Ga2TlRbF8 (I-4) by r2SCAN → number of 4s electrons per gallium atom in filled states 0.4, occupied Ga 4s band center relative to the valence band maximum -5.59 eV, number of 4p electrons per gallium atom in filled states 0.6, occupied Ga 4p band center relative to the valence band maximum -3.63 eV, number of 2p electrons per fluorine atom in filled states 5.6, occupied F 2p band center relative to the valence band maximum -2.64 eV
C2H10Cl4CuN2 (P21/c) by r2SCAN+rVV10 → number of 2p electrons per nitrogen atom in filled states 3.9, occupied N 2p band center relative to the valence band maximum -8.24 eV, number of 1s electrons per hydrogen atom in filled states 0.5, occupied H 1s band center relative to the valence band maximum -7.02 eV, number of 3d electrons per copper atom in filled states 9.4, occupied Cu 3d band center relative to the valence band maximum -2.23 eV
GaFe2La (Pmma) by r2SCAN → number of 5d electrons per lanthanum atom in filled states 2.3, occupied La 5d band center relative to the Fermi level -2.18 eV, number of 4f electrons per lanthanum atom in filled states 0.2, occupied La 4f band center relative to the Fermi level -1.39 eV, number of 3d electrons per iron atom in filled states 6.7, occupied Fe 3d band center relative to the Fermi level -2.39 eV
Sn2In2Mg3 (C2/m) by r2SCAN → number of 5p electrons per tin atom in filled states 3.4, occupied Sn 5p band center relative to the Fermi level -2.34 eV
SnNi9Ta2 (P4/mmm) by r2SCAN → number of 5p electrons per tin atom in filled states 3.2, occupied Sn 5p band center relative to the Fermi level -4.59 eV
Pd6Ti5Mg (Immm) by r2SCAN → number of 3d electrons per titanium atom in filled states 2.8, occupied Ti 3d band center relative to the Fermi level -1.90 eV, number of 4d electrons per palladium atom in filled states 9.3, occupied Pd 4d band center relative to the Fermi level -3.86 eV
Ir4LaCaSi4 (P4/mmm) by r2SCAN → number of 5d electrons per lanthanum atom in filled states 2.3, occupied La 5d band center relative to the Fermi level -3.27 eV, number of 4f electrons per lanthanum atom in filled states 0.2, occupied La 4f band center relative to the Fermi level -2.47 eV, number of 5d electrons per iridium atom in filled states 8.1, occupied Ir 5d band center relative to the Fermi level -3.70 eV
TiAg2Tl2Se4 (C222) by r2SCAN+rVV10 → number of 6s electrons per thallium atom in filled states 1.9, occupied Tl 6s band center relative to the valence band maximum -4.89 eV, number of 6p electrons per thallium atom in filled states 0.9, number of 4d electrons per silver atom in filled states 9.7, occupied Ag 4d band center relative to the valence band maximum -3.94 eV, number of 3d electrons per titanium atom in filled states 2.8
GdCd4O10B3 (Cm) by r2SCAN → number of 5d electrons per gadolinium atom in filled states 1.2, occupied Gd 5d band center relative to the valence band maximum -2.97 eV, number of 4f electrons per gadolinium atom in filled states 7.1, occupied Gd 4f band center relative to the valence band maximum -2.48 eV, number of 4d electrons per cadmium atom in filled states 9.9, occupied Cd 4d band center relative to the valence band maximum -6.43 eV
Ga3Co2Hf (P6/mmm) by r2SCAN → number of 5d electrons per hafnium atom in filled states 2.9, occupied Hf 5d band center relative to the Fermi level -2.33 eV, number of 3d electrons per cobalt atom in filled states 8.0, occupied Co 3d band center relative to the Fermi level -1.72 eV, number of 4s electrons per gallium atom in filled states 1.0, occupied Ga 4s band center relative to the Fermi level -7.73 eV
Al6Fe6La (Immm) by r2SCAN → number of 5d electrons per lanthanum atom in filled states 2.8, occupied La 5d band center relative to the Fermi level -2.50 eV, number of 4f electrons per lanthanum atom in filled states 0.2, occupied La 4f band center relative to the Fermi level -1.66 eV, number of 3d electrons per iron atom in filled states 6.8, occupied Fe 3d band center relative to the Fermi level -2.40 eV
ThCr2Si2-type Ir2YbSi2 by r2SCAN → number of 3p electrons per silicon atom in filled states 2.8, occupied Si 3p band center relative to the Fermi level -4.57 eV
Bi5Sb2O12 (C2/m) by r2SCAN → number of 5p electrons per antimony atom in filled states 1.1, occupied Sb 5p band center relative to the Fermi level -7.88 eV, number of 2p electrons per oxygen atom in filled states 4.8, occupied O 2p band center relative to the Fermi level -5.47 eV
C5H2Cl2N4 (P212121) by r2SCAN+rVV10 → number of 3p electrons per chlorine atom in filled states 5.0, occupied Cl 3p band center relative to the valence band maximum -2.74 eV
Ir2NiLa6 (P21/c) by r2SCAN → number of 5d electrons per iridium atom in filled states 8.0, occupied Ir 5d band center relative to the Fermi level -2.67 eV
Ni2Ac2Br (R-3m) by r2SCAN+rVV10 → number of 6d electrons per actinium atom in filled states 2.2, occupied Ac 6d band center relative to the Fermi level -2.49 eV, number of 5f electrons per actinium atom in filled states 0.4, occupied Ac 5f band center relative to the Fermi level -2.63 eV, number of 3d electrons per nickel atom in filled states 8.8, occupied Ni 3d band center relative to the Fermi level -1.94 eV